r2SCAN+rVV10 gives Si$_{16}$Sb$_{8}$As$_{30}$Te$_{9}$ in P$\bar{3}$, No. 147 (spin-unpolarized) a calculated band-gap energy of 0.31 eV.

HSEsol gives Tl$_{2}$Cu$_{2}$SnS$_{4}$ in C222, No. 21 a calculated band-gap energy of 0.75 eV. When Tl2Cu2SnS4 (orthorhombic) is measured, the band gap is 1.4 eV.

HSE06 hybrid DFT gives TlCoF$_{6}$ in Fm$\bar{3}$m, No. 225 a calculated band-gap energy of 3.63 eV.

HSE06 hybrid DFT gives hafnon (hafnium(IV) silicate) a calculated band-gap energy of 7.24 eV. In experiments on HfSiO4 (amorphous), the band gap is 6.0 eV.